{"compound": "TiCoCu2", "space_group": "P4mm", "method": "r2SCAN", "remark": "doubtful: it includes the strain energy of another functional's geometry", "formation energy per atom [eV atom⁻¹]": -0.04}
{"compound": "NaMnH4", "space_group": "Cmmm, orthorhombic", "method": "PW91", "remark": "doubtful: it includes the strain energy of another functional's geometry", "formation energy per atom [eV atom⁻¹]": -0.02}